DFT results

We ran vdW-DF on LiScTiRuO6 (P21) (remark: doubtful: it includes the strain energy of another functional's geometry) and found that its energy of formation is -2.7 eV/atom.
We ran optPBE-vdW on the (010) surface of La3NPBi (P21/m) (film thickness 4.3 Å) and found that its electron affinity is 2.8 eV.
We ran r2SCAN+rVV10 on the (100) surface of Sc4Ge2O (I4/mmm) (film thickness 4.1 Å) and found that its density of states within about 0.2 eV of the Fermi level is 1.406 states/eV per atom.
We ran HSE12s on the (010) surface of Ba2RuO2Se2 (C2/m) (film thickness 6.0 Å) and found that its net moment is 0.2 μB/atom.
We ran PBEsol on Nb4CrN5 (I4/m) and found that its lattice constant a is 6.870 Å, its lattice constant c is 4.306 Å, its density is 8.068 g/cm³, its mean distance to the nearest neighbour is 2.105 Å and its shortest distance between two atoms is 2.048 Å.
When neutral Pd on the Hf site (Pd(Hf)) in Hf3PdNiAuAl3 (P3) (supercell size: 27 atoms) is calculated with r2SCAN+SOC, the density of states within about 0.4 eV of the Fermi level is 0.522 states/eV per atom.
We ran HSE06 on Li2CaMgBr6 (R3) and found that its computed band gap is 5.6 eV.
When the (100) surface of Pd2ZnIn2 (P4/mbm) (film thickness 3.4 Å) is calculated with r2SCAN, the computed band gap is 0.0 eV.
When C substituting for N (site 1 of 3) in ZrNb2N3 (P-6m2) (1 in 24) is calculated with PBEsol, the density of states within about 0.4 eV of the Fermi level is 0.304 states/eV per atom.
When a neutral Au vacancy (14-fold site) in MgYAu4Al2 (R-3m) (32-atom cell) is calculated with AM05, the density of states within about 0.4 eV of the Fermi level is 0.382 states/eV per atom.
We ran HSE06 on the (001) surface of Rh2Ni3 (Immm) (film thickness 6.4 Å) and found that its work function is 4.3 eV.
We ran HSE06 on Sr3As2 (C2/m) and found that its computed widest gap near the Fermi level is 0.699 eV and its computed gap between filled and empty levels is 0.699 eV.
When a neutral Ca-site vacancy (V(Ca)) in Ca3Al3Si2TaO14 (P321) (vs. pure elements, 46 atoms/cell) is calculated with SevenNet-0 (machine-learned potential), the defect formation energy is 9.6 eV.
We ran GAM on Zn substituting for Ga (site 2 of 3) in Ca2PtPd3Ga4 (C222) (1 in 12) (remark: doubtful: it includes the strain energy of another functional's geometry) and found that its substitution energy is 0.5 eV.
When the (110) surface of MgNbZn2 (P4/mmm) (film thickness 4.1 Å) is calculated with mBEEF (remark: doubtful), the density of states within about 0.2 eV of the Fermi level is 0.626 states/eV per atom.
We ran HSE06 on MgNi2AuN (P4/mmm) and found that its density of states within about 0.4 eV of the Fermi level is 0.353 states/eV per atom.
We ran PBEsol on a (010)-cut slab of TiSi (titanium monosilicide) (t ≈ 8 Å, outermost Ti atoms replaced with Ta) and found that its mean distance to the nearest neighbour is 2.625 Å, its height between the outermost atoms is 6.353 Å and its distance from a replaced site to the nearest atom of the rest of the film is 2.625 Å.
When NbMo2 (I4/mmm) is calculated with HSE06, the density of states within about 0.2 eV of the Fermi level is 0.357 states/eV per atom and the mean Fermi velocity is 9.180 10⁵ m/s.
When the (001) surface of SrIrO4 (C2/c) (film thickness 5.1 Å) is calculated with r2SCAN, the density of states within about 0.2 eV of the Fermi level is 0.791 states/eV per atom.
When MnNi3TeSe3 (R3m) is calculated with MACE-MPA-0 (machine-learned potential), the shear modulus (Hill average) is 16.52 GPa, the Young's modulus (Hill average) is 43.31 GPa, the highest zone-centre vibration of the computed cell is 283.3 cm⁻¹, the energy of mixing from MnNi3Se4 and MnNi3Te4 in the P-43m structure is 2.058 meV/atom, the Poisson's ratio (Hill average) is 0.310 and the longitudinal speed of sound in a polycrystal is 3.125 km/s.
We ran r2SCAN on substitutional Mo on the Ga site (Mo(Ga)) in D03 Fe3Ga (1 of 8 replaced) (remark: doubtful) and found that its lattice constant a is 5.807 Å, its mean distance from the doped site to its 8 nearest neighbours is 2.502 Å and its change in volume per atom is 0.632 %.
We ran vdW-DF-cx on the (001) surface of Na2IrO4 (C2/m) (film thickness 15.7 Å) (remark: doubtful: it includes the strain energy of another functional's geometry) and found that its surface energy is 0.6 J/m2.
We ran HSE06+D3(BJ) on substitutional Si on the As site (Si(As)) (site 1 of 3) in SbAs3Te6 (P21/m) (1 of 12 replaced) (remark: doubtful: it includes the strain energy of another functional's geometry) and found that its substitution energy is 0.2 eV.
When Al2AsSb (Pmc21) is calculated with r2SCAN, the mean electron mass is 0.20 m_e.
When TbRh2B2C (I4/mmm) is calculated with PET-OMat-S (machine-learned potential), the volume is 12 Å³/atom.
We ran PET-OMat-S (machine-learned potential) on Fe2PdMn5Co (Cm) and found that its energy of formation is 0.0 eV/atom.
We ran r2SCAN+D3(BJ)-ATM on the (101) surface of CsRu2As2 (I4/mmm) (7.7 Å film) and found that its surface energy is 1.2 J/m2.
When the (001) surface of Ca2NF (Fd-3m) (7.4 Å film) is calculated with r2SCAN, the computed band gap is 1.6 eV.
When La2PdNiCu (P21/m) is calculated with PBEsol, the density of states within about 0.2 eV of the Fermi level is 0.708 states/eV per atom.
When substitutional Ni on the Ti site (Ni(Ti)) (6-fold site) in Ti4AlN3 MAX phase (4.17% Ni doping) is calculated with r2SCAN, the computed gap between filled and empty levels is 0.000 eV.
We ran r2SCAN on V substituting for Al in Pt3Al (I4/mcm) (1 in 8) and found that its density of states within about 0.4 eV of the Fermi level is 0.510 states/eV per atom.
We ran HISS on the (010) surface of Ag2ZnF5 (Cmcm) (10.8 Å film) (remark: doubtful: it includes the strain energy of another functional's geometry) and found that its surface energy is 0.2 J/m2.